Simulation summary

Compound & System & Method & Mean initial-state Si 2p3/2 core-level binding energy [eV] & Site-to-site spread (max − min) of Si 2p3/2 binding energies in the initial-state approximation [eV] \\
\hline
titanite-type CaSi2O5 & element: Si & r2SCAN, initial state alone & 98.44 & 1.03 \\